When a complex of C on the O site and a missing O atom (C(O)–V(O)) in m-HfO2 (on the O site with 4 Hf neighbours at a mean 2.20 Å and the O site with 3 Hf neighbours at a mean 2.08 Å, net spin 0 μB at charge 0 and 1 μB at charge -1) is calculated with r2SCAN meta-GGA (remark: such energies were too low in their lab check), the E_opt (vertical), electron photoionization to the conduction band from charge -1 is 1.88 eV. We ran HISS on a complex of As on the Si site and Cl on the C site (As(Si)–Cl(C)) in 4H-SiC (on the hexagonal site of C and the hexagonal site of Si, net spin 0 μB at charge 0 and 1 μB at charge -1) (remark: depends on the cell's size; such values missed their lab check) and found that its E_opt (vertical), electron photoionization to the conduction band from charge -1 is 0.97 eV and its Eem^vert (h⁺ capture, initial q = -1) is 2.71 eV. We ran HSE06 hybrid DFT on a complex of N on the O site and a missing In atom (N(O)–V(In)) in bixbyite In2O3 (#206) (on the In site with 6 O neighbours at a mean 2.19 Å, net spin 1 μB at charge +3 and 0 μB at charge +2) (remark: it has rearranged away from the named sites; one charge is never the lowest (negative U); the same atoms are lower as another defect; the host also self-traps holes; such energies were too low in their lab check) and found that its vertical excitation energy from the VBM to the defect level, initial charge state +3 is 1.35 eV. When the N interstitial (N(i)) in ordered Hf0.5Zr0.5O2 (#7) (net spin 0 μB at charge +5 and 1 μB at charge +4, in a metastable form at charge +4) is calculated with DD-r2SCAN (remark: one charge is never the lowest (negative U); an unsure charge correction; a lower structure may be missing; the host also self-traps holes; such values missed their lab check), the vertical excitation energy from the VBM to the defect level, initial charge state +5 is 5.51 eV. We ran r2SCAN meta-GGA on a complex of C on the N site and the H interstitial (C(N)–H(i)) in beta-Si3N4 (on the N site with 3 Si neighbours at a mean 1.74 Å, net spin 1 μB at charge -1 and 0 μB at charge -2, in a metastable form at charge -1) (remark: one charge is never the lowest (negative U); the pair isn't bound at some charges; such energies were too low in their lab check) and found that its E_opt (vertical), electron photoionization to the conduction band from charge -2 is 3.77 eV and its Eem^vert (h⁺ capture, initial q = -2) is 1.22 eV. We ran HISS on Ca on the Y site (Ca(Y)) in bixbyite Y2O3 (on the Y site with 6 O neighbours at a mean 2.28 Å, net spin 1 μB at charge 0 and 0 μB at charge -1) (remark: the same atoms are lower as another defect; the host also self-traps holes; such values missed their lab check) and found that its vertical excitation energy from the VBM to the defect level, initial charge state 0 is 2.61 eV. When Os on the Ti site (Os(Ti)) in rutile TiO2 (net spin 0 μB at charge +4 and 1 μB at charge +3) is calculated with HISS (remark: an unsure charge correction; depends on the cell's size; the host also self-traps holes; such values missed their lab check), the vertical excitation energy from the VBM to the defect level, initial charge state +4 is 1.70 eV.